Calculated properties

Crystal; Space group; Case; Method; Remark; Result
gas-phase abstraction from ScBr3 by GeH3 to form ScBr2 and GeH3Br; -; -; ωB97X-D3(BJ); -; "new Ge–Br bond length in the second product 2.30 angstrom; Mayer bond order between the newly bonded Ge and Br atoms in the second product 1.01; Hirshfeld charge at the Ge center of the second product 0.30 e"
TiSi2; Cmcm; S trapped at a vacancy of Ti, S next to 8 Si; RPBE on rescaled r2SCAN geometries; not checked against measurements; "ZPE-uncorrected E_bind(S_i–vacancy) with attraction taken as positive 2.86 eV; S–vacancy binding energy (relative to interstitial S, positive for attraction, with r2SCAN ZPE correction) 2.89 eV"
gas-phase silyl group transfer between MoO2F2 and Si2Cl6 producing MoO2(SiCl3)F and SiCl3F; -; -; ωB97X-D3(BJ); -; "reacting Mo-F bond length in reactant 1 1.84 angstrom; Mayer bond order of the reacting Mo-F bond in the first reactant 0.82; Hirshfeld partial charge on the Mo atom of the first reactant 1.10 e; Si-Si bond length (reacting bond, second reactant) 2.31 angstrom; bond order (Mayer) of the second reactant's Si-Si bond involved in the reaction 0.90; Hirshfeld charge of the reacting Si atom in the second reactant 0.24 e"
fluorinated α-Al2O3(0001) with 10.2 F/nm²; -; reaction Al(N2H4)* + N2H4(g) → Al(N2H4)2* at a top Al atom (originally bonded to 3 F and 3 O), with surface reconstruction, 1.37 nm² surface cell; HSE06-D3(BJ)//r2SCAN+rVV10; "not checked against measurements; a state may be metastable; the surface has many rebuilt forms, and lower ones may exist"; reaction energy of the ligand's uptake -1.48 eV
loss of one H atom from adsorbed CH3N(CH3)CH2CH2 to the surface, forming CH3N(CH3)CHCH2* and H*, on Al-terminated Ni2Al3(10-11); -; -; RPBE//rev-vdW-DF2; not checked against measurements; surface reaction energy ΔE, each adsorbate in its own cell 0.02 eV
wurtzite GaN; -; Ca_Ga-Li_Ga, charge -2, spin 1/2, about Cs symmetry, nucleus: Ga with 4 N at 1.94 to 1.96 Å, 3.35 Å from the atom with the most spin; HSE06; the isotropic part lacks core polarization; "⁶⁹Ga A-tensor eigenvalue of least magnitude -5.07 MHz; middle principal value of A(⁶⁹Ga) by magnitude -6.33 MHz; ⁶⁹Ga principal hyperfine coupling constant (largest in magnitude) -6.72 MHz"
the reaction CH3CH2I* → C2H5* + I* on Ru(0001) precovered with 2.0 CH2CHCHCH2 per nm²; -; 1.02 nm² cell; harmonic transition-state theory on r2SCAN+rVV10//rev-vdW-DF2; "the same calculation in rev-vdW-DF2 missed its lab check on clean surfaces' barriers; the barrier may be too low, as DFT didn't follow the whole path"; "log10 of the forward rate coefficient in s⁻¹ at 200 °C 13.0; log10 of the forward rate coefficient in s⁻¹ at 300 °C 13.1; log10 of the forward rate coefficient in s⁻¹ at 400 °C 13.1; log10 of the reverse rate constant in s⁻¹ at 300 °C, per site at unit coverages -3.5"
bare C-type (bixbyite) In2O3(111); -; etch step CCl4(g) → CCl3 (near the surface, with no covalent bond to it) + Cl (on 2 In), where the CCl3 is held as a cation (CCl4 breaking its C-Cl bond), simulation cell of 1.78 nm²; transition-state theory on rev-vdW-DF2//r2SCAN+rVV10; not checked against measurements; "log10 of the rate of passage through the TS in s⁻¹ per free site from the gas-phase reactant at 1 Torr and 250 °C 3.0; log10 of the rate of passage through the TS in s⁻¹ per free site from the gas-phase reactant at 1 Torr and 600 °C 2.8; log base 10 of the per-second reaction rate constant of the adsorbed species at 25 °C 3.5; log base 10 of the per-second reaction rate constant of the adsorbed species at 250 °C 7.6; log base 10 of the per-second reaction rate constant of the adsorbed species at 600 °C 9.7"
Sr-doped, O-deficient tetragonal ZrO2 (P42/nmc) with Sr on 6.25% of cation sites and compensating vacancies on 3.12% of O sites; -; in-plane cell vectors of the polar phase's (111) plane scaled by +2% biaxial strain, own orientation of lowest energy, one special quasi-random Zr30Sr2O62 cell; HSE06 on r2SCAN+rVV10 geometries; not checked against measurements; calculated band-gap energy (counting any defect levels) 5.49 eV
wurtzite AlN; P63mc, #186; Y_Al-N_i, charge 0, spin 1/2, about Cs symmetry, nucleus: Al with 4 N at 1.85 to 1.90 Å, 4.41 Å from the atom with the most spin, mean of 2 alike; HSE06; the isotropic part lacks core polarization; "²⁷Al principal hyperfine constant A_ii (smallest in magnitude) 1.99 MHz; aluminum-27 A-tensor principal value ranked second by magnitude 2.08 MHz; ²⁷Al principal hyperfine constant A_ii (largest in magnitude) 3.50 MHz"
zincblende GaAs; -; Ir_i, charge +2, spin 1/2, about Cs symmetry, nucleus: Ga with 4 As at 2.46 to 2.47 Å, 4.14 Å from the atom with the most spin; r2SCAN on HSE06 geometries; -; Voronoi spin population of the atom 0.021 electrons
the gas-phase ligand exchange WOCl4 + Ga(CH3)3 → WO(CH3)Cl3 + Ga(CH3)2Cl; -; -; PW6B95-D3(BJ)//ωB97X-D3(BJ); not checked against measurements; enthalpy of reaction at 298 K -47.6 kJ mol⁻¹